* Pt11In5 (P2/m, no. 10), neutral platinum monovacancy (site 6 of 7), calculated in a cell of 32 atoms: GAM DOS within ~0.4 eV of EF 0.456 states/eV per atom
* RbNbCl6 (R-3m, no. 166): r2SCAN theoretical largest spacing between adjacent energy levels near the Fermi level 2.259 eV, theoretical gap between the highest occupied and lowest unoccupied levels 2.259 eV
* CaLaZn (I4mm, no. 107): BEEF-vdW DOS within ~0.2 eV of EF 0.925 states/eV per atom, mean carrier speed at the Fermi energy 2.578 10⁵ m/s
* Be2SnSiSb4 (I-4, no. 82): PBEsol0 theoretical electronic band gap 1.07 eV